First-principles data

BaNiRhSb2 [I-4m2] by r²SCAN => spectral width of the indefinite-permittivity range 0.00 eV, average imaginary part of the interband relative permittivity (800–2500 nm) 21
SrIrIn2 [Cmcm] by r²SCAN => computed SOC-corrected band gap 0.00 eV
EuAlTeO6 [P312] by r²SCAN => electron mass m* in the basal (ab) plane 13 m0, me* along c 9.8 m0
Nd2CdGe2 [P4/mbm] by r²SCAN (remark: metallic, and in good metals electrons carry most of the heat) => B/G 1.64, vl 4.24 km/s, S-wave velocity VS 2.45 km/s, average acoustic velocity 2.72 km/s, Debye characteristic temperature 280 K, theoretical minimum κL 0.61 W m⁻¹ K⁻¹
Ce2N2H [P-3m1] by HSE => computed band gap 0.0 eV
Sc2IrPt3Si4 [P-4m2] by r²SCAN => average imaginary part of the interband relative permittivity (800–2500 nm) 17
Ca3Ru [Pnma] by r²SCAN => free-carrier plasma frequency 2.05 eV, Fermi velocity vF (rms) 2.81 ×10⁵ m/s, ρλ 35.3 ×10⁻¹⁶ Ω m², smallest principal plasma frequency 1.61 eV, maximum Drude plasma frequency 2.33 eV, resistivity–mean free path product along the best axis 29.3 ×10⁻¹⁶ Ω m²
MgInVO4 [P4122] by HSE => computed Eg (direct) 2.48 eV